DFT results

compound	symmetry	case	theory	result
MnTa2O6	No. 136	(110) surface	r2SCAN+U	surface energy per unit area 0.96 J/m²
Mo9Se11	No. 176	(10-11) surface	DFT (r2SCAN)	WF 5.51 eV
AuSb	No. 194	spin-orbit: if heavy	Ziman's formula (on r2SCAN's electron-phonon coupling, with PBEsol's spin-orbit correction)	phonon-limited TCR at room temperature (r2SCAN, including any SOC correction) 0.340 % per K
LaCdGa	P63/mmc	-	DFT (r2SCAN)	density 6.91 g/cm3; energy above the lowest-energy combination of other phases 52 meV per atom; cohesive energy Ec 3.18 eV/atom; electronic density of states at the Fermi level N(EF) 0.36 per eV per atom
Li3BiS3	R-3	-	hybrid DFT (HSE06)	net magnetic moment μ 0.00 μB/atom
La2ZnFeO6	No. 148	gap: G0W0, wavelength: 248, period: 100, width: 30, height: 150	Meep, on r2SCAN with the gap of VASP's G0W0@r2SCAN	wire-grid extinction ratio (ER) at λ = 248 nm 16.8 dB; 248 nm transmittance as a wire-grid polarizer 50 %
CBr3F	Pnma	(210) surface	r2SCAN+rVV10	surface energy per unit area 0.10 J/m²
NaAc3Se4	No. 221	-	r2SCAN+rVV10	atomic volume 30.5 Å^3/atom